Formula; Case; Theory; Remark; Initial-state O 1s core-level binding energy shift relative to the O average in the defect-free film [eV]; Initial-state ΔBE(O 1s) vs. the same atom without the defect [eV]
amorphous InGaZnO4 (cooled at 3 K/ps); "O atom (bonded to 2 In, 1 Ga and 1 Zn; 1.67 Å from the defect) at interstitial H (charge -1; as a hydroxyl; nearest metals Zn at 2.4 Å, Ga at 2.5 Å, In at 2.6 Å, In at 2.7 Å and Zn at 3.0 Å)"; DFT-r2SCAN; "not checked against measurements; a learned potential made the glass; it may ionize in a larger cell; metals trap two of the electrons, and in HSE06 such forms are almost never as stable as charge +1; includes a lasting rearrangement of the glass; without the cell's charged background, about 0.2 eV higher per unit of positive charge; with the core hole its sign may differ"; -0.18; 0.34
amorphous multicomponent oxide with In, Ga and Zn cations in a mole ratio of 1:2:1; "O atom (bonded to 1 Ga and 2 Zn; 3.78 Å from the defect) at interstitial H (charge -1; as a hydroxyl; nearest metals Zn at 2.5 Å, Zn at 2.5 Å, Zn at 2.5 Å, Ga at 3.2 Å and Ga at 3.2 Å)"; DFT-r2SCAN; "not checked against measurements; a learned potential made the glass; metals trap two of the electrons, and in HSE06 such forms are almost never as stable as charge +1; includes a lasting rearrangement of the glass; without the cell's charged background, about 0.2 eV higher per unit of positive charge; with the core hole its sign may differ"; -0.62; 0.02
amorphous multicomponent oxide with In, Ga and Zn cations in a mole ratio of 3:1:2; "O atom (bonded to 2 In, 1 Ga and 1 Zn; 3.15 Å from the defect) at interstitial H (charge +1; as a hydroxyl; nearest metals In at 2.6 Å, In at 2.6 Å, In at 2.7 Å, Ga at 2.8 Å and Ga at 2.9 Å)"; DFT-r2SCAN; "not checked against measurements; a learned potential made the glass; without the cell's charged background, about 0.2 eV higher per unit of positive charge; with the core hole its sign may differ"; 0.45; 0.11
amorphous multicomponent oxide with In, Ga and Zn cations in a mole ratio of 2:2:1; "O atom (neighbours Ga at 1.91 Å (which has 5 O), Ga at 1.91 Å (5 O), In at 2.08 Å (5 O); 2.5 Å from the defect) at interstitial H (charge -1; as H on metal; nearest metals Ga at 1.6 Å, In at 1.9 Å, Ga at 2.7 Å, Zn at 3.1 Å and Ga at 3.2 Å)"; DFT-r2SCAN; "not checked against measurements; a learned potential made the glass; usually not the lowest form at this charge; without the cell's charged background, about 0.2 eV higher per unit of positive charge; with the core hole its sign may differ"; -0.70; -1.06